Simulation summary

r2SCAN with HSE06's shift predicts that amorphous Zn65W20Si15 oxide (remark: a learned potential made the glass) has a calculated band gap energy by the Tauc method of 3.96 eV and a real part of the refractive index at 633 nm of 1.921. r2SCAN with HSE06's shift gives a-Ta16.7Nb8.9Bi4.2O70.2 (remark: a learned potential made the glass) a calculated band gap energy by the Tauc method of 4.22 eV and a real part of the refractive index at 633 nm of 2.149. r2SCAN with HSE06's shift predicts that a-Ti24.6Bi10.5O64.9 (remark: a learned potential made the glass) has a calculated band gap energy by the Tauc method of 3.67 eV and a real part of the refractive index at 633 nm of 2.419. r2SCAN with HSE06's shift gives a-Zr31.8La5.6O43.8N18.8 (remark: a learned potential made the glass) a calculated band gap energy by the Tauc method of 3.36 eV and a real part of the refractive index at 633 nm of 2.391. r2SCAN with HSE06's shift predicts that a-Hf16.7Ti16.7O66.7 (remark: a learned potential made the glass) has a calculated band gap energy by the Tauc method of 4.20 eV and a real part of the refractive index at 633 nm of 2.251. r2SCAN with HSE06's shift gives a-Si33.6Mg1.8O56.3N8.4 (remark: a learned potential made the glass) a calculated band gap energy by the Tauc method of 6.53 eV and a real part of the refractive index at 633 nm of 1.556. r2SCAN with HSE06's shift gives amorphous silicon-tellurium-sulfur (22 at.% Si, 50 at.% Te and 28 at.% S) (remark: a learned potential made the glass; this method failed a lab check: Tauc gap, between like materials) a calculated band gap energy by the Tauc method of 0.905 eV. r2SCAN with HSE06's shift gives a-Si18.3Al11.7P4.5O65.5 (remark: a learned potential made the glass) a calculated band gap energy by the Tauc method of 6.73 eV and a real part of the refractive index at 633 nm of 1.522. r2SCAN with HSE06's shift gives amorphous Bi31Nb30Ti28Hf11 oxide (remark: a learned potential made the glass) a calculated band gap energy by the Tauc method of 3.80 eV and a real part of the refractive index at 633 nm of 2.325. r2SCAN with HSE06's shift predicts that a-Zn27W7.9Ge4.8O60.3 (remark: a learned potential made the glass) has a calculated band gap energy by the Tauc method of 3.86 eV and a real part of the refractive index at 633 nm of 1.954. r2SCAN with HSE06's shift gives amorphous Ta58Bi34Ti8 oxide (remark: a learned potential made the glass) a calculated band gap energy by the Tauc method of 4.15 eV and a real part of the refractive index at 633 nm of 2.195. r2SCAN with HSE06's shift predicts that a-Ti29.8Pb5.3O64.9 (remark: a learned potential made the glass) has a calculated band gap energy by the Tauc method of 3.72 eV and a real part of the refractive index at 633 nm of 2.425. r2SCAN with HSE06's shift predicts that amorphous germanium-silicon-tellurium-sulfur (5 at.% Ge, 5 at.% Si, 70 at.% Te and 20 at.% S) (remark: a learned potential made the glass; this method failed a lab check: Tauc gap, between like materials) has a calculated band gap energy by the Tauc method of 0.680 eV. r2SCAN with HSE06's shift gives amorphous La60Zr40 oxide (remark: a learned potential made the glass) a calculated band gap energy by the Tauc method of 5.19 eV and a real part of the refractive index at 633 nm of 2.110. r2SCAN with HSE06's shift gives amorphous arsenic-antimony-selenium (10 at.% As, 45 at.% Sb and 45 at.% Se) (remark: a learned potential made the glass; this method failed a lab check: Tauc gap, between like materials) a calculated band gap energy by the Tauc method of 0.915 eV. r2SCAN with HSE06's shift gives a-Si34.8Al2.6O40.7N21.9 (remark: a learned potential made the glass) a calculated band gap energy by the Tauc method of 5.30 eV and a real part of the refractive index at 633 nm of 1.677. r2SCAN with HSE06's shift gives a-Si33.8Y6.9O21.9N37.4 (remark: a learned potential made the glass) a calculated band gap energy by the Tauc method of 4.55 eV and a real part of the refractive index at 633 nm of 1.920. r2SCAN with HSE06's shift gives amorphous Zr75La25 oxide (remark: a learned potential made the glass) a calculated band gap energy by the Tauc method of 5.14 eV and a real part of the refractive index at 633 nm of 2.143. r2SCAN with HSE06's shift predicts that a-Si21.7Zr8.9B8.1O36.7N24.5 (remark: a learned potential made the glass) has a calculated band gap energy by the Tauc method of 4.05 eV and a real part of the refractive index at 633 nm of 1.884. r2SCAN with HSE06's shift predicts that a-Si17.6Al11.5Ca9.2O61.7 (remark: a learned potential made the glass) has a calculated band gap energy by the Tauc method of 6.44 eV and a real part of the refractive index at 633 nm of 1.587. r2SCAN with HSE06's shift predicts that a-Si18.3Zr8.3Ti6.7O66.7 (remark: a learned potential made the glass) has a calculated band gap energy by the Tauc method of 4.68 eV and a real part of the refractive index at 633 nm of 1.792. r2SCAN with HSE06's shift gives amorphous Si50K30Na10P10 oxide (remark: a learned potential made the glass) a calculated band gap energy by the Tauc method of 6.04 eV and a real part of the refractive index at 633 nm of 1.486. r2SCAN with HSE06's shift predicts that amorphous germanium-arsenic-tellurium-sulfur (27 at.% Ge, 41 at.% As, 20 at.% Te and 12 at.% S) (remark: a learned potential made the glass; this method failed a lab check: Tauc gap, between like materials) has a calculated band gap energy by the Tauc method of 0.741 eV. r2SCAN with HSE06's shift predicts that a-Hf12.4Ta9Nb5Zr4.7O69 (remark: a learned potential made the glass) has a calculated band gap energy by the Tauc method of 4.59 eV and a real part of the refractive index at 633 nm of 2.107. r2SCAN with HSE06's shift predicts that amorphous Ge20Se80 (remark: a learned potential made the glass; this method failed a lab check: Tauc gap, between like materials) has a calculated band gap energy by the Tauc method of 1.74 eV. r2SCAN with HSE06's shift gives a-Ti29.1Bi5.1O65.8 (remark: a learned potential made the glass) a calculated band gap energy by the Tauc method of 3.80 eV and a real part of the refractive index at 633 nm of 2.442. r2SCAN with HSE06's shift gives amorphous Si82Al18 oxynitride with 58% N (remark: a learned potential made the glass) a calculated band gap energy by the Tauc method of 5.21 eV and a real part of the refractive index at 633 nm of 1.841. r2SCAN with HSE06's shift predicts that a-Si32.4Mg8.1O32.7N26.8 (remark: a learned potential made the glass) has a calculated band gap energy by the Tauc method of 5.29 eV and a real part of the refractive index at 633 nm of 1.772. r2SCAN with HSE06's shift predicts that amorphous Ge30Ga25Sn25W20 oxide (remark: a learned potential made the glass) has a calculated band gap energy by the Tauc method of 4.00 eV and a real part of the refractive index at 633 nm of 1.847. r2SCAN with HSE06's shift predicts that amorphous arsenic-selenium-sulfur (5 at.% As, 25 at.% Se and 70 at.% S) (remark: a learned potential made the glass; this method failed a lab check: Tauc gap, between like materials) has a calculated band gap energy by the Tauc method of 2.02 eV. r2SCAN with HSE06's shift gives amorphous La50Ti31Hf19 oxide (remark: a learned potential made the glass) a calculated band gap energy by the Tauc method of 4.57 eV and a real part of the refractive index at 633 nm of 2.139.